Simulation summary

Cs2UI2Br4 (space group No. 139)
functional: r2SCAN+U
electrons per atom (filled shells, Cs 5p): 6.0
band centre from the valence band top (filled shells, Cs 5p): -7.41 eV
electrons per atom (filled shells, U 6d): 2.3
electrons per atom (filled shells, U 5f): 2.8
band centre from the valence band top (filled shells, U 5f): -0.66 eV
electrons per atom (filled shells, I 5p): 5.4

CsAs2Se3 (space group No. 62)
functional: r2SCAN+rVV10
electrons per atom (filled shells, Cs 5p): 6.0
band centre from the valence band top (filled shells, Cs 5p): -8.03 eV
electrons per atom (filled shells, As 4s): 1.8
band centre from the valence band top (filled shells, As 4s): -10.26 eV
electrons per atom (filled shells, As 4p): 2.9
electrons per atom (filled shells, Se 4p): 4.5

C16H34N6O4S2 (space group No. 2)
functional: r2SCAN+rVV10
electrons per atom (filled shells, C 2p): 2.7
band centre from the valence band top (filled shells, C 2p): -5.63 eV
electrons per atom (filled shells, H 1s): 0.6
band centre from the valence band top (filled shells, H 1s): -5.83 eV
electrons per atom (filled shells, O 2p): 4.5
band centre from the valence band top (filled shells, O 2p): -4.22 eV

yttrium vanadium aluminum nitride Y2V4Al3N3 (space group No. 15)
functional: DFT-r2SCAN
electrons per atom (filled shells, N 2p): 4.1
band centre from the Fermi level (filled shells, N 2p): -5.25 eV

actinium palladium ruthenium oxide AcPdRuO6 (space group No. 163)
functional: DFT-r2SCAN
electrons per atom (filled shells, Ru 4d): 5.5
band centre from the valence band top (filled shells, Ru 4d): -4.10 eV
electrons per atom (filled shells, O 2p): 4.7
band centre from the valence band top (filled shells, O 2p): -3.12 eV

LuCuSeS (space group No. 156)
functional: DFT-r2SCAN
electrons per atom (filled shells, Lu 5d): 1.9
electrons per atom (filled shells, Lu 4f): 14
band centre from the valence band top (filled shells, Lu 4f): -5.22 eV
electrons per atom (filled shells, Cu 3d): 9.8
band centre from the valence band top (filled shells, Cu 3d): -2.05 eV
electrons per atom (filled shells, Se 4p): 4.8

cesium potassium sodium iodide Cs3K2NaI6 (space group No. 12)
functional: r2SCAN+rVV10
electrons per atom (filled shells, Cs 5p): 6.0
band centre from the valence band top (filled shells, Cs 5p): -7.03 eV
electrons per atom (filled shells, K 3p): 6.0
band centre from the valence band top (filled shells, K 3p): -12.26 eV
electrons per atom (filled shells, I 5p): 5.7
band centre from the valence band top (filled shells, I 5p): -0.52 eV

β-LaYbS3
functional: DFT-r2SCAN
electrons per atom (filled shells, S 3p): 4.7
band centre from the Fermi level (filled shells, S 3p): -1.87 eV

Sr2ZnSbAs (space group No. 11)
functional: r2SCAN+rVV10
electrons per atom (filled shells, As 4s): 1.8
band centre from the valence band top (filled shells, As 4s): -10.21 eV
electrons per atom (filled shells, As 4p): 4.9
band centre from the valence band top (filled shells, As 4p): -1.77 eV

C10H16CuIN4S2 (space group No. 15)
functional: r2SCAN+rVV10
electrons per atom (filled shells, N 2p): 2.8
band centre from the valence band top (filled shells, N 2p): -6.73 eV
electrons per atom (filled shells, H 1s): 0.6
band centre from the valence band top (filled shells, H 1s): -6.76 eV
electrons per atom (filled shells, Cu 3d): 9.8
band centre from the valence band top (filled shells, Cu 3d): -1.14 eV

Gd3AsS5Cl2 (space group No. 9)
functional: DFT-r2SCAN
electrons per atom (filled shells, S 3p): 4.6
band centre from the valence band top (filled shells, S 3p): -1.99 eV
electrons per atom (filled shells, Cl 3p): 5.5
band centre from the valence band top (filled shells, Cl 3p): -2.83 eV

thallium bismuth sulfide Tl2Bi8S13 (space group No. 12)
functional: r2SCAN+rVV10
electrons per atom (filled shells, Tl 6s): 1.9
band centre from the valence band top (filled shells, Tl 6s): -4.14 eV
electrons per atom (filled shells, Tl 6p): 0.9
electrons per atom (filled shells, Bi 6s): 2.0
band centre from the valence band top (filled shells, Bi 6s): -10.03 eV
electrons per atom (filled shells, Bi 6p): 2.2

SnP4O11 (space group No. 14)
functional: DFT-r2SCAN
electrons per atom (filled shells, O 2p): 4.8
band centre from the valence band top (filled shells, O 2p): -4.23 eV

chromium aluminum silicide CrAlSi (space group No. 43)
functional: DFT-r2SCAN
electrons per atom (filled shells, Cr 3d): 5.5
band centre from the Fermi level (filled shells, Cr 3d): -1.75 eV
electrons per atom (filled shells, Al 3p): 2.1
band centre from the Fermi level (filled shells, Al 3p): -4.65 eV
electrons per atom (filled shells, Si 3p): 2.8
band centre from the Fermi level (filled shells, Si 3p): -4.21 eV

lanthanum gallium aluminum oxide La8GaAl7O24 (space group No. 221)
functional: DFT-r2SCAN
electrons per atom (filled shells, La 5d): 1.1
band centre from the valence band top (filled shells, La 5d): -2.60 eV
electrons per atom (filled shells, La 4f): 0.2
band centre from the valence band top (filled shells, La 4f): -1.61 eV
electrons per atom (filled shells, Ga 4s): 0.4
band centre from the valence band top (filled shells, Ga 4s): -6.52 eV

CrSO4 (space group Cmcm)
functional: r2SCAN+U
electrons per atom (filled shells, Cr 3d): 4.3
band centre from the valence band top (filled shells, Cr 3d): -1.93 eV
electrons per atom (filled shells, S 3p): 1.2
band centre from the valence band top (filled shells, S 3p): -9.32 eV
electrons per atom (filled shells, O 2p): 4.7
band centre from the valence band top (filled shells, O 2p): -5.87 eV

Mn3Se4 (space group P-1)
functional: DFT-r2SCAN
electrons per atom (filled shells, Mn 3d): 5.3
band centre from the Fermi level (filled shells, Mn 3d): -3.23 eV
electrons per atom (filled shells, Se 4p): 4.8
band centre from the Fermi level (filled shells, Se 4p): -3.00 eV

C16H16N2O4Zn (space group No. 13)
functional: r2SCAN+rVV10
electrons per atom (filled shells, N 2p): 3.7
band centre from the valence band top (filled shells, N 2p): -4.62 eV
electrons per atom (filled shells, H 1s): 0.7
band centre from the valence band top (filled shells, H 1s): -5.26 eV
electrons per atom (filled shells, Zn 3d): 9.9
band centre from the valence band top (filled shells, Zn 3d): -4.32 eV

SrSn6Bi2 intermetallic (space group No. 12)
functional: r2SCAN+rVV10
electrons per atom (filled shells, Sn 5s): 1.6
band centre from the Fermi level (filled shells, Sn 5s): -7.09 eV
electrons per atom (filled shells, Sn 5p): 2.6
band centre from the Fermi level (filled shells, Sn 5p): -3.00 eV
electrons per atom (filled shells, Bi 6s): 1.8
band centre from the Fermi level (filled shells, Bi 6s): -10.89 eV

ZrNBr (space group Pmmn)
functional: r2SCAN+rVV10
electrons per atom (filled shells, Zr 4d): 2.0
band centre from the valence band top (filled shells, Zr 4d): -3.11 eV
electrons per atom (filled shells, N 2p): 4.1
band centre from the valence band top (filled shells, N 2p): -2.55 eV
electrons per atom (filled shells, Br 4p): 5.4
band centre from the valence band top (filled shells, Br 4p): -2.24 eV

ScRuRhGe (space group F-43m)
functional: DFT-r2SCAN
electrons per atom (filled shells, Ge 4s): 1.3
band centre from the Fermi level (filled shells, Ge 4s): -10.11 eV
electrons per atom (filled shells, Ge 4p): 2.8
band centre from the Fermi level (filled shells, Ge 4p): -4.65 eV

copper gold fluoride CuAu2F8 (space group No. 2)
functional: r2SCAN+U+rVV10
electrons per atom (filled shells, Cu 3d): 9.1
band centre from the valence band top (filled shells, Cu 3d): -3.35 eV
electrons per atom (filled shells, Au 5d): 8.6
band centre from the valence band top (filled shells, Au 5d): -2.81 eV
electrons per atom (filled shells, F 2p): 5.6
band centre from the valence band top (filled shells, F 2p): -3.32 eV

NiAl5 intermetallic (space group No. 140)
functional: DFT-r2SCAN
electrons per atom (filled shells, Ni 3d): 8.9
band centre from the Fermi level (filled shells, Ni 3d): -2.97 eV
electrons per atom (filled shells, Al 3p): 2.2
band centre from the Fermi level (filled shells, Al 3p): -4.19 eV

RbKCeF6 (space group P-31c)
functional: DFT-r2SCAN
electrons per atom (filled shells, Rb 4p): 6.0
band centre from the valence band top (filled shells, Rb 4p): -6.28 eV
electrons per atom (filled shells, K 3p): 6.0
band centre from the valence band top (filled shells, K 3p): -9.07 eV
electrons per atom (filled shells, Ce 5d): 1.2
band centre from the valence band top (filled shells, Ce 5d): -1.53 eV

Na4Cr3NpS8 (space group R-3m)
functional: DFT-r2SCAN
electrons per atom (filled shells, Cr 3d): 4.6
band centre from the valence band top (filled shells, Cr 3d): -3.08 eV
electrons per atom (filled shells, Np 6d): 2.2
electrons per atom (filled shells, Np 5f): 4.1
band centre from the valence band top (filled shells, Np 5f): -0.69 eV
electrons per atom (filled shells, S 3p): 4.8

C15H15MnN4O5 (space group P-1)
functional: r2SCAN+rVV10
electrons per atom (filled shells, N 2p): 3.2
band centre from the valence band top (filled shells, N 2p): -5.44 eV
electrons per atom (filled shells, H 1s): 0.6
band centre from the valence band top (filled shells, H 1s): -5.28 eV

cesium gold arsenide Cs3Au3As2 (space group No. 166)
functional: r2SCAN+rVV10
electrons per atom (filled shells, Cs 5p): 6.0
band centre from the valence band top (filled shells, Cs 5p): -9.33 eV
electrons per atom (filled shells, Au 5d): 9.8
band centre from the valence band top (filled shells, Au 5d): -3.46 eV
electrons per atom (filled shells, As 4s): 1.7
band centre from the valence band top (filled shells, As 4s): -10.13 eV

LaPtAl2Ge (space group I4mm)
functional: DFT-r2SCAN
electrons per atom (filled shells, La 5d): 2.2
band centre from the Fermi level (filled shells, La 5d): -2.66 eV
electrons per atom (filled shells, La 4f): 0.2
band centre from the Fermi level (filled shells, La 4f): -1.91 eV
electrons per atom (filled shells, Pt 5d): 9.0
band centre from the Fermi level (filled shells, Pt 5d): -4.24 eV

calcium rhodium boride Ca2Rh2B (space group No. 15)
functional: DFT-r2SCAN
electrons per atom (filled shells, Rh 4d): 8.6
band centre from the Fermi level (filled shells, Rh 4d): -2.54 eV
electrons per atom (filled shells, B 2p): 2.4
band centre from the Fermi level (filled shells, B 2p): -3.89 eV

lithium ruthenium fluoride LiRuF4 (space group No. 14)
functional: DFT-r2SCAN
electrons per atom (filled shells, Ru 4d): 6.0
band centre from the valence band top (filled shells, Ru 4d): -2.20 eV
electrons per atom (filled shells, F 2p): 5.6
band centre from the valence band top (filled shells, F 2p): -5.39 eV

yttrium hafnium arsenide Y5HfAs6 (space group No. 12)
functional: DFT-r2SCAN
electrons per atom (filled shells, Y 4d): 2.0
electrons per atom (filled shells, Hf 5d): 2.7
electrons per atom (filled shells, As 4s): 1.5
band centre from the Fermi level (filled shells, As 4s): -11.10 eV
electrons per atom (filled shells, As 4p): 4.0
band centre from the Fermi level (filled shells, As 4p): -3.04 eV

cesium potassium mercury arsenide Cs2K2HgAs2 (space group No. 166)
functional: r2SCAN+rVV10
electrons per atom (filled shells, As 4s): 1.8
band centre from the valence band top (filled shells, As 4s): -9.46 eV
electrons per atom (filled shells, As 4p): 4.6
band centre from the valence band top (filled shells, As 4p): -0.92 eV